DFT results

| Formula | System | Method | Remark | Result |
|---|---|---|---|---|
| Si(111) capped by a monolayer of Cl, one on each topmost Si | etch step (*Si)2SiCl2 → the surface without it + SiCl2(g) (SiCl2 leaving; once the site has reacted with 1 Cl2), 1.15 nm² cell | RPBE//r²SCAN+rVV10 | r2SCAN+rVV10 missed its lab check on desorption; an adsorbed atom starts beneath the surface; includes the strain of a crowded layer; other bonds change too | E$_{des}$ of the gaseous product -0.40 eV |
| bare GaSb(110) | etch step *SbH2 + *SbH → *Sb + SbH3(g) (SbH3 forming from SbH2 and a neighbouring SbH; once the site has reacted with 3 HBr), 1.58 nm² cell | HSE06-D3(BJ)//r²SCAN+rVV10 | not checked against measurements; a better way to the gas may need less; includes a rearrangement after desorption; other bonds change too | desorption energy of the gas-phase product 1.07 eV |
| α-cristobalite SiO$_{2}$(101) with a single-silanol density of 4.9 nm⁻² | reaction O-SiH(NMe2)2* + NH3 → O-Si(NH2)(NMe2)2* + H2 (co-reactant's ligand exchange; following O-H* + SiH(NMe2)3 → O-SiH(NMe2)2* + HNMe2; the grafted Si is bonded to one O of the surface), 1.63 nm² cell | RPBE//r²SCAN+rVV10 | not checked against measurements; includes a rearrangement after desorption | gaseous product desorption energy -0.84 eV |
| θ-TaN(0001) with 1 ML NH on the bulk-continuation N sites | reaction N-Ta(NtBu)(NEt2)2* + NH2 → N-Ta(NtBu)(NEt2)(NEtCHMe)* + NH3 (hydrogen abstraction by a radical; following N-H* + Ta(NtBu)(NEt2)3 → N-Ta(NtBu)(NEt2)2* + HNEt2; the grafted Ta is bonded to one N of the surface), 0.89 nm² cell | RPBE//r²SCAN+rVV10 | not checked against measurements; its electronic state is in doubt | product desorption energy -0.06 eV |
| H-Ge(110) surface with each top Ge atom singly terminated | etch step (*Ge)(*GeH)GeF2 + HF(g) + HF(g) → (*Ge)GeF3 + *GeH2 + HF(g) (HF breaking the Ge-Ge chain bond, with a second HF as the proton's relay; once the site has reacted with 1 HF), 1.36 nm² cell | HSE06-D3(BJ)//r²SCAN+rVV10 | not checked against measurements; a better way to the gas may need less | desorption energy of the gas-phase product 0.38 eV |
| clean β-Mo$_{2}$N(001) | etch step *NH2 + *NH → *N + NH3(g) (NH3 forming from NH2 and a neighbouring NH; once the site has reacted with 3 HBr), 1.44 nm² cell | r²SCAN+rVV10 | not checked against measurements; its electronic state is in doubt; other bonds change too; r2SCAN+rVV10's magnetism here may be an artefact; the surface is metastable, as it has a lower form | E$_{des}$ of the gaseous product 1.18 eV |
| β-Si3N4(0001) with 6.0 NH2 and 6.0 NH per nm² | reaction N-H* + Sb(NMe2)3 → N-Sb(NMe2)2* + HNMe2 (first ligand exchange), 1.50 nm² cell | ωB97M-V//r²SCAN+rVV10 | not checked against measurements; includes a rearrangement after desorption | product desorption energy -0.51 eV |